{"compound": "oxygen interstitial in low-density a-InGaZnO4 with a density of 5.53 g cm⁻³", "system": "charge 0, as a peroxide ion, with O bonded to Zn at 2.05 Å, Zn at 2.05 Å, Zn at 2.35 Å, and O bonded to Zn at 2.14 Å, In at 2.20 Å, In at 2.26 Å", "method": "r2SCAN", "remark": "a learned potential made the glass", "r(O–O) [angstrom]": 1.496, "harmonic wavenumber of the highest localised defect vibration (host immobilised) [cm-1]": 863, "mean q_Bader of that O [e]": -0.71}
{"compound": "methylated amorphous SiO2 (a model of SiOCH), with 2.8 Si-CH3 and 1.4 OH per nm²", "system": "tricarbonyl(trimethylenemethane)ruthenium adsorbed on a full inhibitor layer of (dimethylamino)dimethyl(octyl)silane (bound by SiMe2(nOct)(NMe2) + H* → SiC10H23* + C2H7N; 0.7 per nm²), 1.45 nm² cell", "method": "r²SCAN+rVV10", "remark": "not checked against measurements; one patch of a glass that a learned potential made; the slab may have a lower form", "adsorption energy for molecular (undissociated) adsorption, negative if favorable [eV]": -0.53}